Computed values

crystal & space group & method & result & measured \\
\hline
MgHg2Cd2Te5 & I-4m2, No. 119 & r²SCAN+rVV10 & maximum phonon frequency 280 1/cm; maximum ωLO(Γ) 280 1/cm & - \\
CaScAlSiO6 & C2, No. 5 & r2SCAN & maximum phonon frequency 1048 1/cm; maximum ωLO(Γ) 1048 1/cm; DOS-weighted average phonon frequency ωav 449 1/cm; Debye temperature ΘD based on the mean phonon frequency ⟨ω⟩ 861 K; maximum phonon gap width Δω_max 89 1/cm; E_ZPE 83.5 meV atom⁻¹ & - \\
AgAlSe2 & P-4m2 & r²SCAN+rVV10 & maximum phonon frequency 421 1/cm; maximum ωLO(Γ) 421 1/cm; DOS-weighted average phonon frequency ωav 170 1/cm; Debye temperature ΘD based on the mean phonon frequency ⟨ω⟩ 327 K; maximum phonon gap width Δω_max 111 1/cm; E_ZPE 31.7 meV atom⁻¹ & - \\
ScIn(AsO4)2 & I-4m2, No. 119 & r2SCAN & maximum phonon frequency 954 1/cm; maximum ωLO(Γ) 938 1/cm; DOS-weighted average phonon frequency ωav 402 1/cm; Debye temperature ΘD based on the mean phonon frequency ⟨ω⟩ 771 K; maximum phonon gap width Δω_max 244 1/cm; E_ZPE 74.8 meV atom⁻¹ & - \\
LaGa3(BO3)4 & R32, No. 155 & r2SCAN & maximum phonon frequency 1446 1/cm; maximum ωLO(Γ) 1446 1/cm; DOS-weighted average phonon frequency ωav 533 1/cm; Debye temperature ΘD based on the mean phonon frequency ⟨ω⟩ 1023 K; maximum phonon gap width Δω_max 165 1/cm; E_ZPE 99.1 meV atom⁻¹ & - \\
CaV2O6 & C2/c, No. 15 & r2SCAN & maximum phonon frequency 1042 1/cm; maximum ωLO(Γ) 1042 1/cm; DOS-weighted average phonon frequency ωav 398 1/cm; Debye temperature ΘD based on the mean phonon frequency ⟨ω⟩ 763 K; maximum phonon gap width Δω_max 74 1/cm; E_ZPE 74.0 meV atom⁻¹ & - \\
4H-Ag & - & r2SCAN & maximum phonon frequency 165 1/cm; DOS-weighted average phonon frequency ωav 106 1/cm; Debye temperature ΘD based on the mean phonon frequency ⟨ω⟩ 203 K; maximum phonon gap width Δω_max 0 1/cm; E_ZPE 19.7 meV atom⁻¹; constant-volume specific heat capacity at 298 K 0.226 J/(g K) & Ag (fcc, Fm-3m): Debye temperature = 215 K \\
Ga2V3O8 & C2/c & r²SCAN+U & maximum phonon frequency 779 1/cm; maximum ωLO(Γ) 771 1/cm; DOS-weighted average phonon frequency ωav 396 1/cm; Debye temperature ΘD based on the mean phonon frequency ⟨ω⟩ 761 K; maximum phonon gap width Δω_max 0 1/cm; E_ZPE 73.7 meV atom⁻¹ & - \\